Calculated properties

1. amorphous InGaZnO4 with 6.9 OH per nm², reaction O-H* + Hf(NMe2)4 → O-Hf(NMe2)3* + HNMe2 (Hf(NMe2)4 = tetrakis(dimethylamido)hafnium), 1.16 nm² cell, gas at 10 Pa: transition-state theory on HSE06-D3(BJ)//r2SCAN+rVV10 (remark: r2SCAN+rVV10 missed its lab check on sticking probabilities; a lower path may exist; a lower, reacted state exists; one patch of a glass that a learned potential made; the slab has a lower form) base-10 logarithm of the per-site net rate in s⁻¹ at 150 °C, assuming no competing reactions 4.1, base-10 logarithm of the per-site net rate in s⁻¹ at 250 °C, assuming no competing reactions 4.1, base-10 logarithm of the per-site net rate in s⁻¹ at 350 °C, assuming no competing reactions 4.0, base-10 logarithm of the per-site net rate in s⁻¹ at 450 °C, assuming no competing reactions 4.0
2. Ni5Ga3Sn2 (Cmcm), r2SCAN structure, axes a < c < b: r2SCAN + SOC ρ₀λ product along a (constant mean free path approximation) 9.09 ×10⁻¹⁶ Ω m², b-axis ρ₀λ figure of merit in the constant-mean-free-path approximation 15.8 ×10⁻¹⁶ Ω m², c-axis ρ₀λ figure of merit in the constant-mean-free-path approximation 19.1 ×10⁻¹⁶ Ω m², resistivity times electron mean free path (same λ for all states, from the directional mean of the conductivity) 13.3 ×10⁻¹⁶ Ω m²
3. yttrium-doped zinc blende Al<sub>0.75</sub>Sc<sub>0.25</sub>N, 2.08 at.% on the cation sublattice, stress-free, one quasi-random Al35Sc12YN48 cell: r2SCAN+rVV10 (remark: not checked against measurements) cell length a 4.508 Å
4. surface-bound NH on the mixed Hf/N-terminated (100) plane of HfN, 1.03 nm² cell: RPBE//rev-vdW-DF2 (remark: not checked against measurements; the surface itself rearranges; the program warned about an electronic state) mean formation energy per adsorbate at 3.9 per nm², against NH<sub>3</sub>(g) and H<sub>2</sub>(g) 0.04 eV